First-principles data

- the second intermediate in the aqueous cleavage of the Si-O bond of Si(OH)2F-OSiH3 (a cluster model of SiO2) by two HF, 3 further explicit waters, etchant at 1 mol/L, its parts already together, associative path; at this point: adduct: ωB97M-V/SMD//B3LYP-D4 Wiberg index of the scissile Si–O bond to the leaving group 0.69, IAO partial charge of the central Si 1.97 e, IAO charge on the leaving O -1.02 e
- intermediate in the aqueous cleavage of the Si-O bond of Si(OSiH3)2(CH3)-OSiH3 (a cluster model of a low-k organosilicate) by NH3, 3 further explicit waters, etchant at 1 mol/L, associative path; at this point: adduct: ωB97M-V/SMD//B3LYP-D4 Wiberg index of the scissile Si–O bond to the leaving group 0.54, IAO partial charge of the central Si 1.75 e, IAO charge on the leaving O -1.00 e, Wiberg bond order (WBO) of the new silicon–nitrogen bond 0.36